Calculated properties

one-shot HSE06 on r2SCAN+rVV10 orbitals and geometries gives a freestanding (001)-oriented monoclinic ZrO2 (P21/c) thin film with a thickness of 6 cation layers ((2×1) slab cell, clean, 2 Al-for-Zr substitution and 1 V_O per 54 Å² surface unit cell, dopants in the surface cation plane) (remark: not checked against measurements) an E_sol (α-Al2O3 and m-ZrO2 references) of 0.299 eV per Al.